{"formula": "Ba2ZnAs2", "sg": "Ibam", "xc": "r²SCAN+rVV10", "ΔHf [eV atom⁻¹]": -1.2}
{"formula": "Fe9Al7O24", "sg": "No. 1", "xc": "r²SCAN+U", "ΔHf [eV atom⁻¹]": -2.4}
{"formula": "MgNi3Si2", "sg": "No. 191", "xc": "DFT-r2SCAN", "ΔHf [eV atom⁻¹]": -0.5}
{"formula": "Zr3N2", "sg": "No. 71", "xc": "DFT-r2SCAN", "ΔHf [eV atom⁻¹]": -1.6}
{"formula": "LiNbO3-type MgSnO3", "xc": "r²SCANh", "ΔHf [eV atom⁻¹]": -2.3}
{"formula": "CdZn4Se4S", "sg": "No. 44", "xc": "DFT-r2SCAN", "ΔHf [eV atom⁻¹]": -0.8}
{"formula": "LaDyO3", "sg": "Pnma", "xc": "r²SCAN+rVV10", "ΔHf [eV atom⁻¹]": -3.8}
{"formula": "Na2PtSe2", "sg": "No. 36", "xc": "HSE06+D3", "ΔHf [eV atom⁻¹]": -1.0}
{"formula": "AcGaO3", "sg": "No. 221", "xc": "DFT-r2SCAN", "ΔHf [eV atom⁻¹]": -3.0}
{"formula": "K2Cd2Ge2O7", "sg": "No. 162", "xc": "PBE0", "ΔHf [eV atom⁻¹]": -1.6}
{"formula": "Li2MgO2", "sg": "No. 164", "xc": "DFT-HSE06", "ΔHf [eV atom⁻¹]": -2.2}
{"formula": "CeV2O5", "sg": "No. 63", "xc": "DFT-r2SCAN", "ΔHf [eV atom⁻¹]": -3.0}
{"formula": "Sc3Co2In4", "sg": "P-6", "xc": "r²SCAN+rVV10", "ΔHf [eV atom⁻¹]": -0.4}
{"formula": "TiPt2Cu", "sg": "No. 139", "xc": "DFT-r2SCAN", "ΔHf [eV atom⁻¹]": -0.8}
{"formula": "TiNbO4", "sg": "No. 109", "xc": "r²SCAN+U", "ΔHf [eV atom⁻¹]": -3.1}
{"formula": "InGaSe3", "sg": "P61", "xc": "DFT-r2SCAN", "ΔHf [eV atom⁻¹]": -0.7}